Calculated properties

| crystal | case | method | remark | result |
|---|---|---|---|---|
| (0001) surface of AlN with three fluorine atoms for every four outermost aluminum atoms | surface Al atom (bonded to F and 3 N; 1.8 Å below the adsorbate-free surface's top heavy atom; Al-F 1.66 Å, Al-N 1.88 to 1.91 Å) beside intact adsorbed Hf(NMe2)4, at a coverage of 1.00/nm² | PBEsol ΔSCF on r2SCAN+rVV10 geometries | its lab check passed, but had no case like this; the slab has an unscreened polarization field; partly dissociated, with a bond stretched by over 18%; the slab's own field lowers the top's lines by roughly 0.55 eV against the substrate's; its calibration, in a metal, may not carry over; a bond of the surface opens | core-level Al 2p3/2 binding energy (from the vacuum level of the adsorbate-free surface, calibrated to one measured line) 79.48 eV |
| bare α-Al2O3(0001) | surface Al atom (bonded to 3 O, and to Cl of the adsorbate; 0.5 Å above the adsorbate-free surface's top heavy atom) beside the adsorbed product of the step BCl3 → BCl2* + Cl*, coverage 0.73 per nm² | PBEsol ΔSCF on r2SCAN+rVV10 geometries | its lab check passed, but had no case like this; its calibration, in a metal, may not carry over; the product may have lower forms | core-level Al 2p3/2 binding energy (from the vacuum level of the adsorbate-free surface, calibrated to one measured line) 77.97 eV |
| adsorbate-free Al(111) | surface Al atom (bonded to 6 Al, and to F of the adsorbate; 0.4 Å above the adsorbate-free surface's top heavy atom; one of 2 alike) beside reacted F2 (split into 2 × F (on Al)), at a coverage of 0.91/nm² | PBEsol ΔSCF on r2SCAN+rVV10 geometries | its lab check passed, but had no case like this; other products may be lower | core-level Al 2p3/2 binding energy (from the Fermi level, calibrated to one measured line) 72.91 eV; core-level Al 2p3/2 binding-energy shift (relative to the substrate's own line) 0.27 eV |